bare C54-TiSi2(001), surface Ti atom (bonded to 8 Si, and to Cl and Mo of the adsorbate; level with the adsorbate-free surface's top heavy atom; one of 2 alike) beside reacted MoCl5 (split into Cl3Mo (on Si and Ti) and 2 × Cl (on Ti)), coverage 0.64 per nm²
functional: r²SCAN ΔSCF on r²SCAN+rVV10 geometries
remark: its lab check passed, but had no case like this; the thin slab distorts; the surface is metastable, as it has a lower form; may be in another magnetic state; other products may be lower
initial-state part of the Ti 2p3/2 shift (relative to the substrate's own line): 0.98 eV

OH- and H-passivated Ge(100)-2×1 (one of each per dimer, OH lining one side of the row and H the other), Ti atom (in C9H21O3Ti; bonded to 3 O, and to O of the surface) of the adsorbed product of the step O-H* + Ti(OiPr)4 → O-Ti(OiPr)3* + iPrOH, θ = 0.78 nm⁻²
functional: r²SCAN ΔSCF on r²SCAN+rVV10 geometries
remark: not checked against measurements; the product may have lower forms; less sure for a transition metal in a compound
initial-state part of the Ti 2p3/2 shift (relative to Ti bonded to 4 O in gaseous Ti(OiPr)4): 0.65 eV